Calculated properties

HSE06-D3(BJ) gives the band of the Si-N stretch of NH2 bonded to Si (mixed with the motion of the slab's own bonds; rock of NH2 bonded to Si; 2 modes per cell) at the reacting site before the step N-H* + HfCl4 → N-HfCl3* + HCl on NH2-terminated α-cristobalite SiO2(101) (4.9 NH2/nm²) (1.6 nm² cell) (remark: not checked against measurements; one of several forms of this termination) an infrared band strength per cell for out-of-plane polarisation of 150 km/mol.
HSE06 on r²SCAN geometries gives an In atom (bonded to 5 O at 2.07 to 2.27 Å) in non-crystalline InGaZnO4 (defect-free, quenched sample 6) (remark: such values missed their lab check, which had only other elements; a learned potential made the glass) a ¹¹⁵In nuclear quadrupole coupling constant (C_Q) of -235 MHz.